formula & space group & case & theory & remark & surface energy γ [J/m²] \\
\hline
(120)-oriented orthorhombic magnesium indium tin nitride MgIn$_{2}$SnN$_{4}$ surface & Pmn2$_{1}$, #31 & - & DFT (r2SCAN) & - & 1.58 \\
(112)-oriented tetragonal titanium cobalt tin selenide Ti$_{2}$Co$_{2}$SnSe surface & P$\bar{4}$m2, #115 & spin polarisation off & DFT (r2SCAN) & - & 1.82 \\
(103)-oriented tetragonal lanthanum bismuth antimonide La$_{4}$Bi$_{2}$Sb surface & I$\bar{4}$2d, #122 & - & DFT (PBEsol) & - & 0.87 \\
(0001)-oriented trigonal cesium indium antimonide CsIn$_{2}$Sb$_{2}$ surface & P$\bar{3}$m1, #164 & - & r²SCAN+rVV10 & - & 0.37 \\
(0001)-oriented trigonal barium magnesium platinum oxide BaMgPt$_{2}$O$_{6}$ surface & P$\bar{3}$1m, #162 & - & DFT (r2SCAN) & may be polar & 1.47 \\
(031)-oriented monoclinic Sn$_{3}$Ge$_{5}$Si$_{2}$O$_{20}$ surface & P2, #3 & - & DFT (r2SCAN) & - & 1.34 \\
CsTl3Sn4S6 & P21 & (110) surface & DFT (r2SCAN) & - & 0.19 \\
(10$\bar{1}$0)-oriented hexagonal vanadium aluminum carbide V$_{3}$AlC$_{2}$ surface & P6$_{3}$/mmc, #194 & - & DFT (r2SCAN) & - & 2.20 \\